Relaxed structures from a DFT study of Co substituting for Al at the coincidence interface of Al-terminated θ-CuAl2(001) with Ti(0001)

They can include metastable forms and reference structures, such as a clean host or a free molecule. Learned potentials proposed many of the starting structures, and made any amorphous part.

A slab (Al59CoCu30Ti60, net moment 6.9 μB), relaxed in r2SCAN with the first 33 atoms held:
150
Lattice="6.0007 6.0007 0 -12.0015 6.0007 0 0 0 32.61" pbc="T T F"
Ti -7.492 8.605 13.248
Ti 0.922 6.165 13.272
Ti -0.301 1.353 13.446
Ti -3.84 4.972 13.382
Ti 3.599 5.186 13.503
Ti -0.138 8.637 13.491
Ti -2.746 9.723 13.536
Ti -0.957 4.064 13.693
Ti -9.323 6.45 13.74
Ti -4.796 7.582 13.754
Ti 1.766 3.114 14.02
Ti -6.548 5.341 14.112
Ti -2.065 6.854 14.126
Ti -3.009 1.9 14.181
Ti -5.499 10.45 14.173
Cu -2.578 4.207 15.581
Cu 0.561 7.338 15.555
Cu -8.02 9.751 15.587
Al -4.906 3.702 15.719
Cu -11.01 6.674 15.705
Al -6.831 7.6 15.739
Al 1.985 5.353 15.826
Al -0.518 2.738 15.978
Al -9.131 5.097 15.972
Al 4.624 6.164 15.962
Al -4.099 6.186 16.127
Cu -3.94 8.69 16.074
Al -1.425 8.85 16.081
Al -0.828 5.589 16.41
Cu -6.556 5.29 16.787
Al -9.556 8.259 16.788
Al -5.887 10.033 16.922
Al -3.26 1.994 16.977
Co 0.763 7.265 5.227
Ti 1.308 1.884 6.633
Ti -4.251 3.328 6.595
Ti -7.033 4.103 6.63
Ti 0.589 4.819 6.607
Ti 2.538 6.642 6.638
Ti -2.292 5.365 6.694
Ti 5.495 5.907 6.717
Ti -7.841 7.07 6.701
Ti -3.027 8.227 6.677
Ti -5.894 9.027 6.722
Ti -1.301 2.56 7.007
Ti -9.728 4.902 7.007
Ti 3.455 3.743 7.069
Ti -4.976 6.112 7.13
Ti -0.203 7.36 7.197
Ti -3.23 2.232 8.946
Ti 1.527 3.389 8.902
Ti -0.987 4.473 8.927
Ti 3.835 5.672 8.889
Ti -6.906 5.774 8.943
Ti -9.454 6.844 8.902
Ti -5.779 3.317 8.972
Ti -2.154 6.966 9.005
Ti -4.626 8.061 8.968
Ti -5.645 10.602 8.97
Ti -0.106 1.297 9.239
Ti 1.178 6.038 9.212
Ti -7.272 8.436 9.227
Ti -2.486 9.641 9.172
Ti -3.667 4.842 9.29
Ti 3.299 3.911 11.034
Ti -0.303 7.482 10.989
Ti -1.505 2.706 11.245
Ti -9.875 5.06 11.226
Ti -5.104 6.302 11.185
Ti 2.933 6.598 11.378
Ti -4.191 3.04 11.524
Ti -6.746 4.164 11.457
Ti 0.682 4.223 11.458
Ti -1.833 5.372 11.485
Ti -7.742 6.64 11.468
Ti -10.265 7.722 11.471
Ti -5.469 8.981 11.473
Ti -6.536 11.457 11.511
Ti -2.952 7.871 11.592
Cu 3.395 4.491 17.818
Cu -5.545 7.427 17.824
Cu 0.262 1.407 17.888
Cu -2.726 4.455 17.905
Cu 0.32 7.391 17.903
Cu -2.45 10.14 17.983
Al -9.607 6.314 18.865
Al -7.696 8.317 18.959
Al -1.663 2.413 19.141
Al -4.714 3.43 19.116
Al 1.281 3.479 19.056
Al -3.67 6.414 19.11
Al 2.379 6.416 19.149
Al -4.548 9.356 19.113
Al -6.612 5.403 19.23
Al -0.657 5.389 19.166
Al -6.546 11.334 19.163
Al -1.689 8.243 19.251
Cu 0.384 1.387 20.249
Cu 3.372 4.381 20.226
Cu -8.648 4.407 20.332
Cu -2.675 4.405 20.306
Cu -5.669 7.442 20.286
Cu 0.371 7.4 20.318
Al 4.297 6.463 21.448
Al -9.601 8.361 21.423
Al -3.619 2.377 21.513
Al -6.589 3.461 21.544
Al -0.61 3.466 21.484
Al -10.676 5.364 21.471
Al -4.705 5.392 21.51
Al 1.296 5.351 21.492
Al -7.701 6.454 21.526
Al -1.703 6.453 21.526
Al -3.603 8.336 21.547
Al -6.611 9.445 21.463
Cu 0.347 1.411 22.636
Cu 3.356 4.414 22.637
Cu -8.653 4.408 22.724
Cu -2.668 4.411 22.704
Cu -5.67 7.415 22.71
Cu 0.356 7.408 22.728
Al -1.703 2.333 23.82
Al 1.322 3.44 23.802
Al -0.582 5.331 23.843
Al 2.404 6.443 23.849
Al -9.614 6.469 23.843
Al -1.749 8.309 23.832
Al -7.73 8.376 23.836
Al -6.61 11.369 23.802
Al -4.733 3.479 23.936
Al -6.595 5.355 23.934
Al -4.728 9.482 23.85
Al -3.745 6.341 24.021
Cu 0.329 1.408 25.086
Cu -2.634 4.358 25.131
Cu 3.349 4.394 25.102
Cu -8.66 4.42 25.186
Cu -5.715 7.442 25.157
Cu 0.36 7.401 25.19
Al -3.481 2.248 26.072
Al 2.321 2.397 26.124
Al -0.567 3.478 26.078
Al 1.297 5.294 26.091
Al -10.746 5.374 26.099
Al -1.76 6.441 26.083
Al 4.327 6.402 26.103
Al -7.832 6.583 26.085
Al -3.612 8.303 26.086
Al -6.575 9.523 26.092
Al -0.912 9.15 26.318

A slab (Al59CoCu30Ti60, net moment 9.2 μB), relaxed in r2SCAN with the first 33 atoms held:
150
Lattice="6.0007 6.0007 0 -12.0015 6.0007 0 0 0 32.61" pbc="T T F"
Ti -7.492 8.605 13.248
Ti 0.922 6.165 13.272
Ti -0.301 1.353 13.446
Ti -3.84 4.972 13.382
Ti 3.599 5.186 13.503
Ti -0.138 8.637 13.491
Ti -2.746 9.723 13.536
Ti -0.957 4.064 13.693
Ti -9.323 6.45 13.74
Ti -4.796 7.582 13.754
Ti 1.766 3.114 14.02
Ti -6.548 5.341 14.112
Ti -2.065 6.854 14.126
Ti -3.009 1.9 14.181
Ti -5.499 10.45 14.173
Cu -2.578 4.207 15.581
Cu 0.561 7.338 15.555
Cu -8.02 9.751 15.587
Al -4.906 3.702 15.719
Cu -11.01 6.674 15.705
Al -6.831 7.6 15.739
Al 1.985 5.353 15.826
Al -0.518 2.738 15.978
Al -9.131 5.097 15.972
Al 4.624 6.164 15.962
Al -4.099 6.186 16.127
Cu -3.94 8.69 16.074
Al -1.425 8.85 16.081
Al -0.828 5.589 16.41
Cu -6.556 5.29 16.787
Al -9.556 8.259 16.788
Al -5.887 10.033 16.922
Al -3.26 1.994 16.977
Co 3.103 4.863 5.276
Ti -2.102 5.61 6.451
Ti 5.155 5.811 6.542
Ti -7.006 4.197 6.605
Ti 0.837 4.67 6.63
Ti 2.534 6.789 6.607
Ti -7.854 7.072 6.703
Ti -3.011 8.317 6.686
Ti -5.926 8.986 6.672
Ti 1.286 1.712 6.755
Ti -3.917 3.654 6.803
Ti -9.697 4.948 7.028
Ti -1.298 2.521 7.062
Ti -0.15 7.277 7.097
Ti 3.455 3.727 7.226
Ti -4.871 6.189 7.156
Ti -1.022 4.503 8.833
Ti -5.734 3.293 8.873
Ti -6.824 5.781 8.933
Ti -5.695 10.635 8.879
Ti -3.253 2.203 9.022
Ti 1.468 3.321 8.99
Ti 3.802 5.711 8.965
Ti -9.384 6.833 8.983
Ti -2.112 7 8.954
Ti -4.574 8.13 8.979
Ti 1.16 5.995 9.204
Ti -2.425 9.677 9.178
Ti -0.073 1.241 9.3
Ti -7.212 8.412 9.281
Ti -3.639 4.854 9.366
Ti 3.294 3.896 11.025
Ti -0.277 7.508 10.962
Ti -1.492 2.727 11.199
Ti -9.882 5.05 11.195
Ti -5.079 6.341 11.193
Ti -6.695 4.167 11.433
Ti 2.929 6.594 11.408
Ti 0.688 4.215 11.485
Ti -1.801 5.389 11.463
Ti -7.722 6.614 11.481
Ti -10.244 7.71 11.514
Ti -5.438 8.991 11.491
Ti -6.543 11.433 11.51
Ti -4.177 3.031 11.556
Ti -2.92 7.885 11.586
Cu 3.395 4.491 17.818
Cu -5.546 7.427 17.824
Cu 0.262 1.408 17.888
Cu -2.725 4.456 17.905
Cu 0.319 7.393 17.903
Cu -2.45 10.14 17.983
Al -9.608 6.313 18.864
Al -7.697 8.317 18.96
Al -1.664 2.413 19.141
Al -4.714 3.431 19.116
Al 1.28 3.48 19.056
Al -3.671 6.414 19.11
Al 2.378 6.416 19.148
Al -4.548 9.357 19.113
Al -6.613 5.404 19.23
Al -0.657 5.39 19.167
Al -6.546 11.334 19.163
Al -1.69 8.243 19.252
Cu 0.384 1.388 20.249
Cu 3.372 4.381 20.226
Cu -8.648 4.408 20.332
Cu -2.676 4.405 20.306
Cu -5.669 7.443 20.287
Cu 0.371 7.401 20.318
Al 4.297 6.463 21.448
Al -9.602 8.362 21.423
Al -3.62 2.378 21.513
Al -6.59 3.462 21.544
Al -0.611 3.467 21.484
Al -10.676 5.365 21.471
Al -4.706 5.393 21.511
Al 1.296 5.352 21.492
Al -7.702 6.455 21.526
Al -1.703 6.453 21.526
Al -3.604 8.337 21.547
Al -6.612 9.446 21.463
Cu 0.347 1.412 22.636
Cu 3.355 4.415 22.637
Cu -8.654 4.409 22.724
Cu -2.669 4.411 22.704
Cu -5.671 7.416 22.71
Cu 0.355 7.409 22.729
Al -1.704 2.333 23.819
Al 1.321 3.441 23.802
Al -0.583 5.331 23.843
Al -9.615 6.47 23.843
Al -1.75 8.31 23.831
Al -7.73 8.377 23.837
Al -6.611 11.369 23.802
Al -4.734 3.479 23.936
Al -6.595 5.355 23.934
Al 2.403 6.443 23.851
Al -4.729 9.482 23.851
Al -3.746 6.342 24.021
Cu 0.329 1.408 25.085
Cu -2.635 4.36 25.131
Cu 3.348 4.395 25.103
Cu -8.661 4.421 25.186
Cu -5.715 7.443 25.157
Cu 0.36 7.401 25.19
Al -3.482 2.251 26.073
Al 2.321 2.396 26.123
Al -0.571 3.475 26.079
Al 1.293 5.291 26.09
Al -10.746 5.375 26.099
Al -1.76 6.445 26.083
Al 4.325 6.405 26.102
Al -7.831 6.582 26.085
Al -3.61 8.305 26.086
Al -6.575 9.524 26.092
Al -0.904 9.159 26.311

A slab (Al60Cu30Ti60, net moment 6.6 μB), relaxed in r2SCAN with the first 33 atoms held:
150
Lattice="6.0007 6.0007 0 -12.0015 6.0007 0 0 0 32.61" pbc="T T F"
Ti -7.492 8.605 13.248
Ti 0.922 6.165 13.272
Ti -0.301 1.353 13.446
Ti -3.84 4.972 13.382
Ti 3.599 5.186 13.503
Ti -0.138 8.637 13.491
Ti -2.746 9.723 13.536
Ti -0.957 4.064 13.693
Ti -9.323 6.45 13.74
Ti -4.796 7.582 13.754
Ti 1.766 3.114 14.02
Ti -6.548 5.341 14.112
Ti -2.065 6.854 14.126
Ti -3.009 1.9 14.181
Ti -5.499 10.45 14.173
Cu -2.578 4.207 15.581
Cu 0.561 7.338 15.555
Cu -8.02 9.751 15.587
Al -4.906 3.702 15.719
Cu -11.01 6.674 15.705
Al -6.831 7.6 15.739
Al 1.985 5.353 15.826
Al -0.518 2.738 15.978
Al -9.131 5.097 15.972
Al 4.624 6.164 15.962
Al -4.099 6.186 16.127
Cu -3.94 8.69 16.074
Al -1.425 8.85 16.081
Al -0.828 5.589 16.41
Cu -6.556 5.29 16.787
Al -9.556 8.259 16.788
Al -5.887 10.033 16.922
Al -3.26 1.994 16.977
Ti -2.148 5.587 6.497
Ti -7.031 4.195 6.622
Ti 2.473 6.776 6.649
Ti 1.297 1.792 6.706
Ti 0.701 4.704 6.693
Ti 5.399 5.874 6.678
Ti -7.876 7.077 6.694
Ti -3.022 8.301 6.705
Ti -5.911 8.982 6.734
Ti -3.985 3.595 6.789
Ti -1.343 2.505 7.04
Ti -9.727 4.93 7.018
Ti 3.444 3.72 7.109
Ti -0.165 7.312 7.094
Ti -4.889 6.174 7.16
Ti -5.763 3.295 8.896
Ti -1.038 4.47 8.864
Ti 3.782 5.666 8.862
Ti -6.854 5.791 8.936
Ti -5.668 10.61 8.948
Ti -3.256 2.193 9.021
Ti 1.502 3.341 8.953
Ti -9.429 6.826 8.952
Ti -2.11 6.994 8.967
Ti -4.589 8.096 8.997
Ti 1.138 6.018 9.184
Ti -7.255 8.431 9.249
Ti -2.456 9.678 9.19
Ti -0.115 1.259 9.266
Ti -3.657 4.852 9.347
Ti 3.292 3.898 11.037
Ti -0.283 7.497 10.979
Ti -1.502 2.715 11.234
Ti -9.888 5.051 11.231
Ti -5.095 6.324 11.201
Ti -6.716 4.166 11.437
Ti 2.92 6.585 11.381
Ti 0.68 4.22 11.47
Ti -1.818 5.381 11.462
Ti -7.739 6.629 11.468
Ti -10.269 7.713 11.487
Ti -5.463 8.986 11.486
Ti -6.549 11.444 11.508
Ti -4.184 3.031 11.552
Ti -2.935 7.88 11.587
Cu 3.398 4.488 17.821
Cu -5.543 7.426 17.824
Cu 0.267 1.408 17.89
Cu -2.714 4.455 17.905
Cu 0.331 7.378 17.902
Cu -2.448 10.141 17.983
Al -9.604 6.312 18.861
Al -7.691 8.319 18.951
Al -1.66 2.409 19.135
Al -4.706 3.425 19.105
Al 1.292 3.476 19.063
Al -3.662 6.418 19.104
Al 2.391 6.408 19.147
Al -4.551 9.36 19.105
Al -6.597 5.392 19.227
Al -0.644 5.373 19.163
Al -1.685 8.232 19.222
Al -6.547 11.336 19.164
Cu 3.378 4.376 20.234
Cu 0.385 1.389 20.256
Cu -8.646 4.41 20.325
Cu -2.673 4.399 20.296
Cu -5.668 7.443 20.277
Cu 0.376 7.394 20.31
Al -9.617 8.376 21.446
Al -3.599 2.358 21.491
Al -6.599 3.446 21.512
Al -0.605 3.459 21.48
Al 1.302 5.346 21.486
Al -10.674 5.37 21.466
Al -4.713 5.377 21.483
Al -1.692 6.448 21.505
Al 4.311 6.445 21.463
Al -7.715 6.473 21.501
Al -3.604 8.348 21.523
Al -6.612 9.449 21.463
Cu 0.348 1.402 22.658
Cu -8.651 4.406 22.709
Cu -2.662 4.415 22.687
Cu 3.349 4.414 22.66
Cu -5.659 7.418 22.694
Cu 0.354 7.405 22.712
Al -1.709 2.349 23.832
Al 1.304 3.45 23.832
Al -7.715 8.37 23.849
Al -6.601 11.351 23.832
Al -4.71 3.468 23.863
Al -6.601 5.373 23.868
Al -0.596 5.352 23.86
Al -9.604 6.464 23.853
Al -3.599 6.475 23.854
Al 2.401 6.452 23.856
Al -1.697 8.36 23.887
Al -4.708 9.468 23.868
Cu 0.349 1.4 25.115
Cu -2.653 4.407 25.132
Cu 3.34 4.411 25.132
Cu -8.653 4.41 25.168
Cu -5.663 7.426 25.154
Cu 0.352 7.41 25.17
Al -3.547 2.315 26.077
Al -6.54 3.526 26.095
Al -0.583 3.463 26.079
Al 1.249 5.298 26.083
Al -4.71 5.364 26.102
Al -7.756 6.513 26.091
Al -1.734 6.475 26.105
Al 4.284 6.479 26.081
Al -9.598 8.348 26.102
Al -3.569 8.314 26.1
Al -6.589 9.511 26.094
Al -4.741 11.33 26.093

A slab (Al59CoCu30Ti60, net moment 2.5 μB), relaxed in r2SCAN with the first 33 atoms held:
150
Lattice="6.0007 6.0007 0 -12.0015 6.0007 0 0 0 32.61" pbc="T T F"
Ti -7.492 8.605 13.248
Ti 0.922 6.165 13.272
Ti -0.301 1.353 13.446
Ti -3.84 4.972 13.382
Ti 3.599 5.186 13.503
Ti -0.138 8.637 13.491
Ti -2.746 9.723 13.536
Ti -0.957 4.064 13.693
Ti -9.323 6.45 13.74
Ti -4.796 7.582 13.754
Ti 1.766 3.114 14.02
Ti -6.548 5.341 14.112
Ti -2.065 6.854 14.126
Ti -3.009 1.9 14.181
Ti -5.499 10.45 14.173
Cu -2.578 4.207 15.581
Cu 0.561 7.338 15.555
Cu -8.02 9.751 15.587
Al -4.906 3.702 15.719
Cu -11.01 6.674 15.705
Al -6.831 7.6 15.739
Al 1.985 5.353 15.826
Al -0.518 2.738 15.978
Al -9.131 5.097 15.972
Al 4.624 6.164 15.962
Al -4.099 6.186 16.127
Cu -3.94 8.69 16.074
Al -1.425 8.85 16.081
Al -0.828 5.589 16.41
Cu -6.556 5.29 16.787
Al -9.556 8.259 16.788
Al -5.887 10.033 16.922
Al -3.26 1.994 16.977
Co -1.134 1.648 5.225
Ti 1.22 1.805 6.622
Ti 2.687 6.697 6.559
Ti -4.088 3.5 6.709
Ti -7.067 4.227 6.665
Ti 0.62 4.652 6.658
Ti -2.253 5.414 6.691
Ti 5.426 5.884 6.696
Ti -7.87 7.098 6.666
Ti -2.996 8.288 6.729
Ti -5.905 8.96 6.72
Ti 3.433 3.71 7.013
Ti -9.717 4.918 7.019
Ti -4.913 6.125 7.103
Ti -0.117 7.346 7.102
Ti -1.342 2.603 7.19
Ti -5.784 3.327 8.904
Ti 1.511 3.341 8.912
Ti 3.798 5.643 8.876
Ti -6.867 5.818 8.928
Ti -9.435 6.831 8.91
Ti -3.299 2.186 9.008
Ti -0.986 4.529 8.982
Ti -2.095 7.005 8.969
Ti -4.599 8.055 8.975
Ti -5.635 10.582 8.954
Ti 1.169 6.018 9.158
Ti -7.278 8.457 9.222
Ti -2.479 9.68 9.199
Ti -0.09 1.235 9.309
Ti -3.641 4.849 9.312
Ti 3.288 3.897 11.05
Ti -0.268 7.493 10.966
Ti -1.51 2.725 11.196
Ti -9.889 5.059 11.237
Ti -5.093 6.307 11.209
Ti -6.728 4.166 11.443
Ti 2.923 6.59 11.381
Ti -4.184 3.045 11.538
Ti 0.68 4.222 11.472
Ti -1.818 5.394 11.497
Ti -7.737 6.638 11.459
Ti -10.259 7.716 11.476
Ti -5.465 8.973 11.469
Ti -6.552 11.432 11.512
Ti -2.935 7.881 11.585
Cu 3.398 4.487 17.826
Cu -5.544 7.426 17.822
Cu 0.268 1.407 17.894
Cu -2.721 4.455 17.902
Cu 0.331 7.377 17.901
Cu -2.45 10.136 17.979
Al -9.608 6.31 18.863
Al -7.696 8.316 18.962
Al -1.652 2.413 19.14
Al -4.708 3.423 19.112
Al 1.294 3.473 19.07
Al -3.663 6.419 19.104
Al -4.552 9.357 19.112
Al -6.61 5.397 19.227
Al -0.645 5.376 19.167
Al 2.392 6.41 19.154
Al -1.68 8.239 19.239
Al -6.549 11.34 19.17
Cu 3.379 4.378 20.244
Cu 0.388 1.388 20.265
Cu -8.653 4.409 20.323
Cu -2.67 4.403 20.297
Cu -5.669 7.442 20.278
Cu 0.379 7.392 20.313
Al -3.595 2.36 21.491
Al -6.6 3.446 21.526
Al -0.602 3.465 21.497
Al 1.304 5.349 21.51
Al -10.675 5.367 21.487
Al -4.705 5.387 21.488
Al -7.72 6.476 21.498
Al -1.691 6.456 21.522
Al 4.314 6.451 21.48
Al -3.596 8.341 21.542
Al -9.612 8.379 21.46
Al -6.607 9.449 21.479
Cu 0.355 1.409 22.667
Cu -8.646 4.411 22.712
Cu -2.658 4.421 22.688
Cu 3.358 4.418 22.67
Cu -5.657 7.419 22.695
Cu 0.364 7.415 22.722
Al -1.703 2.342 23.834
Al -4.702 3.494 23.837
Al -6.583 5.38 23.831
Al -6.606 11.366 23.849
Al 1.321 3.445 23.853
Al -0.594 5.361 23.856
Al -9.6 6.456 23.863
Al 2.396 6.453 23.871
Al -7.714 8.37 23.855
Al -1.695 8.361 23.905
Al -4.705 9.466 23.862
Al -3.655 6.424 23.957
Cu 0.339 1.406 25.139
Cu -2.647 4.393 25.107
Cu -5.676 7.421 25.137
Cu -8.643 4.384 25.17
Cu 3.346 4.397 25.16
Cu 0.333 7.437 25.187
Al -6.371 3.722 26.032
Al -3.574 2.362 26.109
Al -0.603 3.494 26.099
Al 1.252 5.326 26.11
Al -7.701 6.457 26.137
Al -1.743 6.454 26.127
Al 4.238 6.5 26.085
Al -9.562 8.287 26.1
Al -3.58 8.294 26.117
Al -6.556 9.488 26.115
Al -4.713 11.335 26.119

A slab (Al59CoCu30Ti60, net moment 1.9 μB), relaxed in r2SCAN with the first 33 atoms held:
150
Lattice="6.0007 6.0007 0 -12.0015 6.0007 0 0 0 32.61" pbc="T T F"
Ti -7.492 8.605 13.248
Ti 0.922 6.165 13.272
Ti -0.301 1.353 13.446
Ti -3.84 4.972 13.382
Ti 3.599 5.186 13.503
Ti -0.138 8.637 13.491
Ti -2.746 9.723 13.536
Ti -0.957 4.064 13.693
Ti -9.323 6.45 13.74
Ti -4.796 7.582 13.754
Ti 1.766 3.114 14.02
Ti -6.548 5.341 14.112
Ti -2.065 6.854 14.126
Ti -3.009 1.9 14.181
Ti -5.499 10.45 14.173
Cu -2.578 4.207 15.581
Cu 0.561 7.338 15.555
Cu -8.02 9.751 15.587
Al -4.906 3.702 15.719
Cu -11.01 6.674 15.705
Al -6.831 7.6 15.739
Al 1.985 5.353 15.826
Al -0.518 2.738 15.978
Al -9.131 5.097 15.972
Al 4.624 6.164 15.962
Al -4.099 6.186 16.127
Cu -3.94 8.69 16.074
Al -1.425 8.85 16.081
Al -0.828 5.589 16.41
Cu -6.556 5.29 16.787
Al -9.556 8.259 16.788
Al -5.887 10.033 16.922
Al -3.26 1.994 16.977
Co -4.723 5.278 5.258
Ti -6.926 4.293 6.542
Ti 0.558 4.69 6.636
Ti 2.495 6.589 6.647
Ti 1.323 1.804 6.69
Ti -4.199 3.5 6.715
Ti -2.386 5.417 6.656
Ti 5.405 5.889 6.694
Ti -7.754 7.024 6.692
Ti -2.917 8.291 6.689
Ti -5.81 9.038 6.707
Ti -1.326 2.514 7.01
Ti -9.699 4.934 7.025
Ti -0.192 7.312 7.036
Ti 3.477 3.709 7.092
Ti -4.957 6.217 7.221
Ti -3.254 2.186 8.937
Ti -5.83 3.259 8.901
Ti 1.522 3.385 8.905
Ti -1.035 4.437 8.898
Ti 3.811 5.669 8.893
Ti -9.41 6.868 8.931
Ti -6.899 5.77 9.016
Ti -2.114 6.958 8.967
Ti -4.566 8.138 9.014
Ti -5.647 10.637 8.956
Ti 1.125 6.038 9.145
Ti -0.095 1.29 9.245
Ti -7.222 8.435 9.229
Ti -2.462 9.656 9.19
Ti -3.688 4.826 9.35
Ti 3.301 3.895 11.031
Ti -0.296 7.471 10.994
Ti -1.518 2.693 11.243
Ti -9.869 5.071 11.21
Ti -5.093 6.332 11.186
Ti -6.719 4.16 11.446
Ti 0.675 4.225 11.448
Ti 2.908 6.578 11.369
Ti -4.194 3.02 11.525
Ti -1.832 5.365 11.467
Ti 5.457 5.457 11.507
Ti -7.733 6.645 11.489
Ti -10.268 7.727 11.483
Ti -5.453 8.998 11.494
Ti -2.936 7.871 11.594
Cu 3.399 4.486 17.826
Cu -5.544 7.425 17.821
Cu 0.268 1.406 17.895
Cu -2.72 4.455 17.902
Cu 0.331 7.375 17.901
Cu -2.45 10.136 17.979
Al -9.608 6.31 18.863
Al -7.696 8.316 18.963
Al -1.652 2.412 19.141
Al -4.708 3.422 19.112
Al 1.295 3.471 19.071
Al -3.662 6.419 19.104
Al -4.552 9.356 19.111
Al -6.61 5.396 19.227
Al -0.644 5.375 19.167
Al 2.392 6.409 19.154
Al -1.68 8.238 19.237
Al -6.549 11.339 19.171
Cu 3.379 4.378 20.245
Cu 0.388 1.387 20.266
Cu -8.653 4.409 20.323
Cu -2.67 4.402 20.296
Cu -5.669 7.442 20.278
Cu 0.379 7.391 20.312
Al -3.595 2.359 21.491
Al -6.6 3.446 21.525
Al -0.602 3.464 21.497
Al 1.304 5.348 21.51
Al -10.676 5.367 21.488
Al -4.705 5.386 21.487
Al 4.314 6.45 21.481
Al -7.72 6.476 21.498
Al -1.692 6.455 21.521
Al -3.596 8.341 21.541
Al -9.613 8.378 21.461
Al -6.607 9.448 21.479
Cu 0.355 1.409 22.668
Cu -8.646 4.411 22.711
Cu -2.659 4.42 22.687
Cu 3.357 4.417 22.671
Cu -5.657 7.419 22.695
Cu 0.364 7.415 22.722
Al -1.703 2.342 23.834
Al -4.703 3.494 23.836
Al -6.583 5.379 23.831
Al 1.32 3.444 23.854
Al -0.594 5.36 23.855
Al -9.6 6.455 23.863
Al 2.396 6.453 23.872
Al -7.714 8.369 23.855
Al -1.695 8.36 23.904
Al -4.706 9.465 23.861
Al -6.607 11.365 23.85
Al -3.654 6.424 23.956
Cu 0.339 1.405 25.14
Cu -2.648 4.394 25.106
Cu -5.675 7.42 25.135
Cu -8.643 4.384 25.169
Cu 3.345 4.397 25.162
Cu 0.333 7.437 25.186
Al -6.374 3.72 26.032
Al -3.575 2.364 26.108
Al -0.606 3.493 26.1
Al 1.25 5.325 26.11
Al -7.698 6.455 26.136
Al -1.743 6.454 26.126
Al 4.237 6.501 26.085
Al -9.559 8.285 26.1
Al -3.58 8.294 26.116
Al -6.557 9.485 26.116
Al -4.714 11.332 26.118

A slab (Al59CoCu30Ti60, net moment 5.9 μB), relaxed in r2SCAN with the first 33 atoms held:
150
Lattice="6.0007 6.0007 0 -12.0015 6.0007 0 0 0 32.61" pbc="T T F"
Ti -7.492 8.605 13.248
Ti 0.922 6.165 13.272
Ti -0.301 1.353 13.446
Ti -3.84 4.972 13.382
Ti 3.599 5.186 13.503
Ti -0.138 8.637 13.491
Ti -2.746 9.723 13.536
Ti -0.957 4.064 13.693
Ti -9.323 6.45 13.74
Ti -4.796 7.582 13.754
Ti 1.766 3.114 14.02
Ti -6.548 5.341 14.112
Ti -2.065 6.854 14.126
Ti -3.009 1.9 14.181
Ti -5.499 10.45 14.173
Cu -2.578 4.207 15.581
Cu 0.561 7.338 15.555
Cu -8.02 9.751 15.587
Al -4.906 3.702 15.719
Cu -11.01 6.674 15.705
Al -6.831 7.6 15.739
Al 1.985 5.353 15.826
Al -0.518 2.738 15.978
Al -9.131 5.097 15.972
Al 4.624 6.164 15.962
Al -4.099 6.186 16.127
Cu -3.94 8.69 16.074
Al -1.425 8.85 16.081
Al -0.828 5.589 16.41
Cu -6.556 5.29 16.787
Al -9.556 8.259 16.788
Al -5.887 10.033 16.922
Al -3.26 1.994 16.977
Co -5.828 6.661 5.313
Ti -2.21 5.522 6.48
Ti -6.96 4.413 6.552
Ti 1.295 1.769 6.697
Ti 0.676 4.699 6.675
Ti 5.421 5.879 6.674
Ti 2.486 6.75 6.657
Ti -7.78 7.017 6.658
Ti -3.013 8.321 6.734
Ti -5.843 8.889 6.684
Ti -4.013 3.599 6.764
Ti -1.32 2.502 7.015
Ti -9.71 4.926 7.036
Ti 3.471 3.7 7.079
Ti -0.178 7.326 7.083
Ti -4.896 6.2 7.285
Ti -5.773 3.321 8.867
Ti 1.508 3.346 8.923
Ti -1.042 4.455 8.85
Ti 3.797 5.669 8.856
Ti -9.413 6.856 8.941
Ti -5.666 10.609 8.928
Ti -3.257 2.188 8.995
Ti -2.116 6.965 8.957
Ti -6.881 5.798 9.05
Ti -4.558 8.142 9.065
Ti 1.136 6.019 9.163
Ti -2.427 9.663 9.197
Ti -0.101 1.258 9.253
Ti -7.231 8.438 9.265
Ti -3.647 4.814 9.417
Ti 3.288 3.904 11.034
Ti -0.278 7.502 10.955
Ti -1.504 2.71 11.227
Ti -9.873 5.065 11.192
Ti -5.085 6.342 11.205
Ti 2.924 6.58 11.374
Ti -6.697 4.168 11.452
Ti 0.68 4.22 11.459
Ti -1.801 5.379 11.464
Ti -7.736 6.641 11.493
Ti -10.268 7.72 11.482
Ti -5.45 9.002 11.507
Ti -6.547 11.447 11.499
Ti -4.18 3.009 11.559
Ti -2.921 7.877 11.602
Cu 3.398 4.486 17.826
Cu -5.544 7.426 17.821
Cu 0.268 1.406 17.895
Cu -2.72 4.455 17.902
Cu 0.33 7.377 17.901
Cu -2.451 10.136 17.979
Al -9.608 6.31 18.864
Al -7.696 8.316 18.962
Al -1.652 2.413 19.14
Al -4.708 3.423 19.112
Al 1.295 3.472 19.071
Al -3.662 6.419 19.104
Al -4.553 9.357 19.112
Al -6.61 5.397 19.227
Al -0.644 5.375 19.167
Al 2.392 6.409 19.154
Al -1.68 8.238 19.238
Al -6.55 11.34 19.17
Cu 3.379 4.378 20.245
Cu 0.388 1.388 20.266
Cu -8.653 4.409 20.323
Cu -2.67 4.402 20.296
Cu -5.669 7.442 20.277
Cu 0.379 7.391 20.312
Al -3.595 2.359 21.49
Al -6.601 3.446 21.525
Al -0.602 3.464 21.497
Al 1.304 5.349 21.51
Al -10.675 5.368 21.488
Al -4.705 5.386 21.486
Al 4.315 6.45 21.481
Al -7.721 6.477 21.497
Al -1.692 6.456 21.521
Al -3.596 8.341 21.541
Al -9.614 8.379 21.462
Al -6.607 9.449 21.48
Cu 0.354 1.409 22.669
Cu -8.646 4.412 22.711
Cu -2.658 4.421 22.687
Cu 3.357 4.417 22.672
Cu -5.657 7.419 22.694
Cu 0.364 7.415 22.721
Al -1.704 2.342 23.834
Al -4.702 3.494 23.834
Al -6.583 5.38 23.829
Al 1.321 3.444 23.855
Al -0.594 5.361 23.855
Al -9.6 6.456 23.864
Al 2.396 6.453 23.872
Al -7.714 8.369 23.855
Al -1.694 8.362 23.906
Al -4.705 9.465 23.862
Al -6.607 11.366 23.851
Al -3.653 6.425 23.954
Cu 0.339 1.406 25.142
Cu -2.648 4.395 25.105
Cu -5.675 7.42 25.134
Cu -8.642 4.384 25.17
Cu 3.346 4.397 25.163
Cu 0.332 7.438 25.186
Al -6.367 3.726 26.031
Al -3.578 2.366 26.11
Al -0.606 3.494 26.1
Al 1.25 5.327 26.11
Al -7.696 6.454 26.138
Al -1.743 6.454 26.126
Al 4.235 6.504 26.085
Al -9.557 8.283 26.1
Al -3.58 8.294 26.117
Al -6.556 9.484 26.116
Al -4.713 11.332 26.119
